SiH3N(CH3)2(ads) on CoSi2(110) with Co/Si termination was studied in optB88-vdW//rev-vdW-DF2 (remark: the same calculation in rev-vdW-DF2 missed its lab check; an adsorbed state has a lower form, perhaps behind a barrier), where its adsorption energy (negative if bound) equals -0.97 eV and its formation energy (against CH4(g), NH3(g), SiH4(g) and H2(g)) equals 0.60 eV.
Within r²SCAN, an In atom (bonded to 4 O and 1 H; to 5 O without the defect; 1.84 Å from the defect) at interstitial H (charge -1; as H on metal; nearest metals Ga at 1.7 Å, In at 1.8 Å, Ga at 2.7 Å, In at 3.1 Å and Ga at 3.3 Å) in In-Ga-O in the amorphous phase (In:Ga at. ratio 1:1) (remark: not checked against measurements; a learned potential made the glass; usually not the lowest form at this charge; includes a lasting rearrangement of the glass; without the cell's charged background, about 0.2 eV higher per unit of positive charge; with the core hole its sign may differ) is found to have an initial-state In 1s binding-energy shift (relative to its element's mean in the defect-free film) of 0.76 eV and an initial-state In 1s binding-energy shift (relative to the same atom without the defect) of 0.69 eV.
The In-B pair (InGa–BGa) in gallium mononitride (GaN) (charge +1, spin 1/2, about C1 symmetry, nucleus: N with 4 Ga at 1.95 Å, 2.97 Å from the atom with the most spin) was studied in r2SCAN on HSE06 geometries, where its quadrupole coupling eQVzz/h of ¹⁴N equals 0.27 MHz and its net spin on the atom (in its Voronoi cell) equals 0.051 electrons.
Within r2SCAN+rVV10, monoclinic (P21/c) Hf0.25Zr0.75O2 with Sr on 6.25% of the cation sites and compensating vacancies on 3.12% of the O sites (stress-free, one quasi-random Zr23Hf7Sr2O62 cell) is found to have a mean Born effective charge of Sr of 2.68 e, a mean Born effective charge of Zr of 5.20 e, a mean Born effective charge of Hf of 5.20 e and a mean Born effective charge of O of -2.60 e.
An In atom (with a share of the trapped electrons; neighbours O at 2.13, 2.27, 2.31, 2.34 and 2.49 Å; nearest metal Zn at 2.78 Å; 1.79 Å from the defect) at an O vacancy with one H 2.3 Å away (charge -1; as H on metal; the missing O was bonded to 1 In and 2 Zn; the metals nearest to the vacant site are Zn at 1.5 Å, Zn at 1.6 Å, In at 1.8 Å, In at 3.0 Å and In at 3.7 Å) in In-Zn-O in the amorphous phase (In:Zn at. ratio 5:1) was studied in HSE06 ΔSCF on r2SCAN geometries (remark: not checked against measurements; a learned potential made the glass; it may ionize in a larger cell; metals trap two of the electrons, and in HSE06 such forms are almost never as stable as charge +1; without the cell's charged background, about 0.2 eV higher per unit of positive charge), where its core-level In 3d binding-energy shift (relative to its element's mean in the defect-free film) equals -0.38 eV.
Within HSE06 on r2SCAN geometries, an O atom (bonded to 3 In and 1 Ga; 3.20 Å from the defect) at an O vacancy (charge 0; the missing O was bonded to 2 In and 1 Ga; nearest metals Ga at 1.6 Å, In at 1.9 Å, In at 2.6 Å, Ga at 3.1 Å and In at 3.6 Å) in In-Ga-O in the amorphous phase (In:Ga at. ratio 2:1) (remark: such values missed their lab check; a learned potential made the glass) is found to have a quadrupole coupling C_Q of ¹⁷O of 2.69 MHz.
Within LAK with a full core hole on r2SCAN geometries, an O atom (neighbours Ga at 1.83 Å (which has 4 O), Ga at 1.93 Å (5 O), Ga at 1.94 Å (5 O)) in Ga-Zn-O in the amorphous phase (Ga:Zn at. ratio 5:1) (pristine structure from quench run 8, 1 eV line broadening, absolute energy scale set by the measured peak of ZnO) (remark: such values missed their lab check; a learned potential made the glass) is found to have an onset of the O K-edge absorption (where the cross-section reaches 0.25 Mb) of 532.68 eV, a centroid of the O K-edge absorption (over 528 to 548 eV) of 539.22 eV, a peak energy of the O K-edge absorption (1st of 2 peaks) of 534.6 eV and a peak energy of the O K-edge absorption (2nd of 2 peaks) of 540.9 eV.
Within GGA-PBEsol, C diffusion along the Σ5 (210)[001] symmetric tilt grain boundary in bcc W (remark: the same calculation in r2SCAN missed its lab check) is found to have an activation energy including any defect formation (along [1-20]) of 2.04 eV.